Q: What does r2SCAN+rVV10 give for the reaction O-WF5* + H2O → O-WF4(OH)* + HF (co-reactant's ligand exchange; following O-H* + WF6 → O-WF5* + HF; the grafted W is bonded to one O of the surface) on hydroxylated α-cristobalite SiO2(101) with 4.9 single silanols per nm² (cell cross-section 1.63 nm² parallel to the surface) (remark: this method missed its lab check on barriers)?
A: The surface reaction barrier from the adsorbed reactant, E_act is 0.75 eV, the ETS relative to separated reactants is 0.01 eV, the barrier for the back reaction of the adsorbed products is 0.00 eV and the energetic span of the reaction path, desorption included (largest rise from any state to a later one) is 0.85 eV.

Q: What does ωB97X-D3(BJ) give for gaseous TaFCl2⁻ (doublet, anion of: dichlorofluorotantalum)?
A: The Ta partial atomic charge (Hirshfeld) is -0.06 e, the F partial atomic charge (Hirshfeld) is -0.27 e, the Hirshfeld net atomic charge on each chlorine is -0.33 e, the Ta Hirshfeld spin population is 0.88, the F Hirshfeld spin population is 0.00 and the Hirshfeld ρs per Cl atom is 0.06.

Task: estimate the r2SCAN+rVV10 result for HCl on β-Si3N4(0001) (6.0 Cl/nm², 6.0 NH/nm²) (0.67 intact molecules per nm²) (remark: not checked against measurements).
Answer: adsorbate binding energy Eb (more negative = stronger binding) -0.16 eV

Q: What does ωB97X-D3(BJ) give for gaseous WO2(OH)(OtBu)⁻ (doublet, anion of: (tert-butoxo)(hydroxo)dioxotungsten)?
A: The zero-point energy is 3.951 eV.

Task: estimate the PBEsol ΔSCF on r2SCAN+rVV10 geometries result for a C atom (bonded to 3 H and Al) of intact adsorbed AlMe2(OiPr) on clean Ir(111) (adsorbate coverage of 0.98 per nm²) (remark: its lab check passed, but had no case like this; partly dissociated, with a bond stretched by over 18%).
Answer: binding energy of the C 1s photoemission line (zero at the Fermi level, calibrated using one measured line) 283.18 eV

Q: What does RPBE//rev-vdW-DF2 give for the reaction TiCp2* → Ti(Cp)* + (Cp)* on Al-terminated Al3Ti(110) (remark: a bond is so stretched that an adsorbate may be little more than its pieces; the top lies below the separated reactants or products)?
A: The energy barrier for the surface reaction from the adsorbed initial state is -0.01 eV.

Q: What does B2GP-PLYP-D3(BJ)//ωB97X-D3(BJ) give for the gas-phase dissociation Ru(allyl)Cl(CO)3 → Ru(allyl)(CO)3 + Cl (remark: not checked against measurements)?
A: The ΔE_diss(0 K) is 3.47 eV.

Task: estimate the r2SCAN+rVV10 with HSE06 band edges result for chromium on the molybdenum site in 2H-MoSe2 (P63/mmc, #194) (at the chemical-potential limit giving the lowest formation energy, Δμ(Cr) = -2.11 eV, Δμ(Mo) = -2.27 eV (elemental references)) (remark: not checked against measurements).
Answer: formation energy (charge -1, Fermi level at VBM) 1.90 eV

Task: estimate the r2SCAN on r2SCAN+rVV10 geometries result for reacted H2O (split into OH (on Al) and H (on N)) on bare AlN(10-10) (coverage 1.08 per nm²) (remark: other products may be lower).
Answer: adsorbate-induced vacuum level shift relative to the adsorbate-free surface 0.32 eV

Task: estimate the ωB97M-V//ωB97X-D3(BJ) result for B⁻ formation from gas-phase BO⁻ by oxygen atom loss (remark: not checked against measurements).
Answer: dissociation energy D_0 10.60 eV

Task: estimate the ωB97M-V//ωB97X-D3(BJ) result for the gas-phase ion-pair formation e⁻ + AlH3(NH3) → AlH3⁻ + NH3⁺ + e⁻ (remark: not checked against measurements).
Answer: thermochemical threshold at 0 K 10.98 eV

Task: estimate the ωB97X-D3(BJ) result for gaseous ZnBrI⁺ (doublet, cation of: bromoiodozinc).
Answer: zero-point energy 0.040 eV

Task: estimate the LAK on r2SCAN geometries result for an O atom (bonded to 1 Ga and 2 Zn; 3.55 Å from the defect) at interstitial H (charge -1; as a hydroxyl; nearest metals Ga at 2.3 Å, Zn at 2.5 Å, Zn at 2.8 Å, Zn at 2.9 Å and Zn at 3.0 Å) in a-GaZnO (Ga:Zn = 1:1) (remark: such values missed their lab check; a learned potential made the glass; metals trap two of the electrons, and in HSE06 such forms are almost never as stable as charge +1; includes a lasting rearrangement of the glass).
Answer: ¹⁷O quadrupole coupling constant (C_Q) 3.87 MHz

Task: estimate the r2SCAN+rVV10 result for single Sn atom on freestanding 1T-SnS2 monolayer with two S vacancies at nearest sites on opposite faces (remark: not checked against measurements; a trap on the path costs more to leave).
Answer: cross-layer diffusion barrier starting at the landing site 1.42 eV

Task: estimate the PBEsol on r2SCAN+rVV10 geometries result for (Sc, F) co-substituted perovskite CaTiO3 (1 Sc on Ti sites and 1 F on O sites per 8 formula units) (stress-free P1 cell, most stable ordering found, pseudocubic frame with a ≤ b ≤ c) (remark: this method missed its lab check).
Answer: aa component of the electronic dielectric tensor 5.80, electronic dielectric constant ε∞ along b 5.85 and optical permittivity ε∞ along c 5.60

Q: What does r2SCAN+rVV10 give for ZrO2 + 3.12 at.% Lu + 3.12 at.% Ta (cation basis), orthorhombic Pbca, antipolar (no applied stress, one SQS realization with cell contents Zr30LuTaO64) (remark: not checked against measurements)?
A: The energy difference from the polar Pca2_1 phase, E − E(Pca2_1) is -14.4 meV per formula unit.